First-principles data

With PBEsol (partly with r2SCAN force constants) + T-matrix and Boltzmann transport, we obtain for Mn on Ga's site in zinc-blende GaSb (F-43m) (charge -1, 5 unpaired electrons, no free-carrier scattering, 1e20 defects/cm³) (remark: the same calculation in r2SCAN missed its lab check on dopants that give free carriers; the defect's scattering is probably a little low; leaves out scattering by the defect's spin or reorientation; the host's gap nearly or wholly closes in this functional) a phonon thermal conductivity at 200 K of 24.2 W/m·K, a phonon thermal conductivity at 400 K of 13.3 W/m·K and a phonon thermal conductivity at 600 K of 8.90 W/m·K. With PBEsol (partly with r2SCAN force constants) + T-matrix and Boltzmann transport, we obtain for Ba on In's site in ZnInGaO4 (R3m) (ordered model, charge -1, no free-carrier scattering, 1e20 defects/cm³, averaged over directions) (remark: the same calculation in r2SCAN missed its lab check on dopants that give free carriers; the defect's scattering is probably a little low; the real, disordered material conducts heat much less well) a phonon thermal conductivity at 200 K of 28.9 W/m·K, a phonon thermal conductivity at 400 K of 13.3 W/m·K and a phonon thermal conductivity at 600 K of 8.76 W/m·K.